Calculated properties

Compound & Space group & System & Functional & Remark & Result \\
\hline
NbW$_{3}$S$_{7}$Se & Pm & - & PBE+D3(BJ) & - & density of states within about 0.4 eV of the Fermi level 0.232 states/eV per atom \\
TaW$_{3}$S$_{4}$Se$_{4}$ & P3m1 & +3.6% shear strain between [1-100] and [11-20] & LDA & - & density of states within about 0.4 eV of the Fermi level 0.193 states/eV per atom \\
zirconium diarsenide (ZrAs$_{2}$) & Pnma & +3% biaxial strain in the (100) plane & PBE & - & density of states within about 0.4 eV of the Fermi level 0.224 states/eV per atom; energy relative to the unstrained cell 21.56 meV/atom; mean in-plane stress, positive in tension 5.519 GPa \\
NiSi & P4/mmm & - & PBE & - & density of states within about 0.4 eV of the Fermi level 0.329 states/eV per atom \\
ZrNbTi2O8 & C222 & +0.8% biaxial strain in the (010) plane & LDA & doubtful: the average over energy may be far from the value at the Fermi level itself, and can even change the other way & density of states within about 0.4 eV of the Fermi level 0.361 states/eV per atom \\
Hf$_{4}$AlN$_{3}$ & P6$_{3}$/mmc & on the lattice of Ti4AlN3 & PBE & - & density of states within about 0.4 eV of the Fermi level 0.199 states/eV per atom \\
HfTiRu$_{2}$O$_{8}$ & P2/m & - & PBE & - & density of states within about 0.4 eV of the Fermi level 0.665 states/eV per atom \\
In$_{3}$Cu$_{5}$O$_{4}$ & C2/m & - & PBE & - & density of states within about 0.4 eV of the Fermi level 0.097 states/eV per atom \\
MgCo$_{6}$Sn$_{6}$ & P6/mmm & - & PBEsol & - & density of states within about 0.4 eV of the Fermi level 0.791 states/eV per atom \\
TaNb$_{3}$Co$_{8}$ & R3m & - & LDA & - & density of states within about 0.4 eV of the Fermi level 1.558 states/eV per atom; largest spin moment on one atom 0.018 μB \\
RhCo & Imma & - & PBEsol & - & density of states within about 0.4 eV of the Fermi level 1.484 states/eV per atom; spin polarisation near the Fermi level -21.79 %; largest spin moment on one atom 1.841 μB \\
Co$_{8}$SiGe$_{3}$ & Imm2 & at 16 GPa & PBE & - & density of states within about 0.4 eV of the Fermi level 1.004 states/eV per atom \\